crystal  space group  method  bandgap difference (lowest direct − fundamental, DD-r2SCANH) [eV]
SiO2  R-3m  DD-r²SCANH  0.00
B3 MgS  -  DD-r²SCANH  0.00
PbHf2O6  P42/mnm  DD-r²SCANH with spin-orbit coupling  0.00
BaCuAlSi2S7  P31  DD-r²SCANH with spin-orbit coupling  0.00